With GFN1-xTB (tight binding), we obtain for Ge4Si3C (space group Cm) (-1.2% biaxial strain in the (001) plane) an electronic DOS in a window of about ±0.2 eV centered on the Fermi energy of 0.184 states/eV per atom, a strain energy Es of 2.493 meV atom⁻¹ and an average in-plane stress (tensile positive) of -1.628 GPa.